{"formula": "amorphous In-Ga-Zn oxide (In:Ga:Zn = 2:1:2)", "case": "O atom (bonded to 2 Ga and 1 Zn; 2.68 Å from the defect) at an O vacancy (charge 0; the missing O was bonded to 2 In and 1 Zn; nearest metals In at 1.7 Å, In at 1.9 Å, Zn at 2.0 Å, Zn at 2.9 Å and Ga at 3.6 Å)", "xc": "r2SCAN", "remark": "not checked against measurements; a learned potential made the glass; with the core hole its sign may differ", "initial-state O 1s core-level binding energy shift relative to the O average in the defect-free film [eV]": 0.52, "O 1s BE shift (initial state only, same atom, defective minus pristine) [eV]": 0.22}
{"formula": "InGaZnO4 (amorphous, quench rate = 270 K/ps)", "case": "O atom (bonded to 2 Ga and 2 Zn; 3.51 Å from the defect) at an O vacancy (charge +2; the missing O was bonded to 1 In, 1 Ga and 1 Zn; nearest metals Zn at 1.9 Å, In at 2.2 Å, Zn at 2.5 Å, Ga at 3.1 Å and Zn at 3.4 Å)", "xc": "r2SCAN", "remark": "not checked against measurements; a learned potential made the glass; includes a lasting rearrangement of the glass; without the cell's charged background, about 0.2 eV higher per unit of positive charge; with the core hole its sign may differ", "initial-state O 1s core-level binding energy shift relative to the O average in the defect-free film [eV]": 0.42, "O 1s BE shift (initial state only, same atom, defective minus pristine) [eV]": 0.04}
{"formula": "amorphous GaZnO_x (Ga/Zn = 1/1)", "case": "O atom (bonded to 2 Ga and 1 Zn; 3.17 Å from the defect) at an O vacancy holding one H (charge -1; as H on metal; the missing O was bonded to 2 Ga and 1 Zn; nearest metals Zn at 1.7 Å, Ga at 1.7 Å, Ga at 2.1 Å, Zn at 3.4 Å and Ga at 3.5 Å)", "xc": "r2SCAN", "remark": "not checked against measurements; a learned potential made the glass; metals trap two of the electrons; without the cell's charged background, about 0.2 eV higher per unit of positive charge; with the core hole its sign may differ", "initial-state O 1s core-level binding energy shift relative to the O average in the defect-free film [eV]": 0.21, "O 1s BE shift (initial state only, same atom, defective minus pristine) [eV]": -0.34}
{"formula": "amorphous GaZnO_x (Ga/Zn = 5/1)", "case": "O atom (bonded to 2 Ga and 1 Zn; 2.35 Å from the defect) at interstitial H (charge -1; as H on metal; nearest metals Ga at 1.6 Å, Ga at 2.6 Å, Ga at 2.7 Å, Ga at 2.8 Å and Zn at 2.9 Å)", "xc": "r2SCAN", "remark": "not checked against measurements; a learned potential made the glass; usually not the lowest form at this charge; without the cell's charged background, about 0.2 eV higher per unit of positive charge; with the core hole its sign may differ", "initial-state O 1s core-level binding energy shift relative to the O average in the defect-free film [eV]": 0.01, "O 1s BE shift (initial state only, same atom, defective minus pristine) [eV]": -0.16}
{"formula": "amorphous indium gallium zinc oxide with an atomic ratio of In:Ga:Zn = 2:3:1", "case": "O atom (bonded to 3 In; 3.31 Å from the defect) at an O vacancy holding one H (charge -1; as H on metal; the missing O was bonded to 2 In and 2 Ga; nearest metals Ga at 1.8 Å, In at 2.4 Å, Ga at 2.5 Å, In at 3.1 Å and In at 3.3 Å)", "xc": "r2SCAN", "remark": "not checked against measurements; a learned potential made the glass; it may ionize in a larger cell; metals trap two of the electrons, and in HSE06 such forms are almost never as stable as charge +1; without the cell's charged background, about 0.2 eV higher per unit of positive charge; with the core hole its sign may differ", "initial-state O 1s core-level binding energy shift relative to the O average in the defect-free film [eV]": -0.32, "O 1s BE shift (initial state only, same atom, defective minus pristine) [eV]": 0.09}
{"formula": "amorphous In2O3", "case": "O atom (bonded to 4 In; 3.96 Å from the defect) at an O vacancy holding two H (charge +2; as one H on metal and a hydroxyl; the missing O was bonded to 3 In; nearest metals In at 2.2 Å, In at 2.3 Å, In at 2.4 Å, In at 3.2 Å and In at 3.2 Å)", "xc": "r2SCAN", "remark": "not checked against measurements; a learned potential made the glass; without the cell's charged background, about 0.2 eV higher per unit of positive charge; with the core hole its sign may differ", "initial-state O 1s core-level binding energy shift relative to the O average in the defect-free film [eV]": 0.29, "O 1s BE shift (initial state only, same atom, defective minus pristine) [eV]": 0.11}
{"formula": "amorphous GaZnO_x (Ga/Zn = 1/2)", "case": "O atom (bonded to 3 Zn; 3.18 Å from the defect) at an O vacancy with one H 2.4 Å away (charge -1; as H on metal; the missing O was bonded to 1 Ga and 3 Zn; the metals nearest to the vacant site are Zn at 1.6 Å, Ga at 1.8 Å, Zn at 2.0 Å, Zn at 2.5 Å and Zn at 3.5 Å)", "xc": "r2SCAN", "remark": "not checked against measurements; a learned potential made the glass; metals trap two of the electrons, and in HSE06 such forms are almost never as stable as charge +1; without the cell's charged background, about 0.2 eV higher per unit of positive charge; with the core hole its sign may differ", "initial-state O 1s core-level binding energy shift relative to the O average in the defect-free film [eV]": -0.43, "O 1s BE shift (initial state only, same atom, defective minus pristine) [eV]": -0.17}
{"formula": "amorphous indium gallium zinc oxide with an atomic ratio of In:Ga:Zn = 1:2:1", "case": "O atom (bonded to 2 Ga and 1 Zn; 3.33 Å from the defect) at interstitial H (charge -1; as H on metal; nearest metals In at 1.7 Å, Ga at 1.8 Å, Ga at 2.5 Å, Zn at 3.1 Å and Ga at 3.4 Å)", "xc": "r2SCAN", "remark": "not checked against measurements; a learned potential made the glass; usually not the lowest form at this charge; includes a lasting rearrangement of the glass; without the cell's charged background, about 0.2 eV higher per unit of positive charge; with the core hole its sign may differ", "initial-state O 1s core-level binding energy shift relative to the O average in the defect-free film [eV]": 0.27, "O 1s BE shift (initial state only, same atom, defective minus pristine) [eV]": 0.13}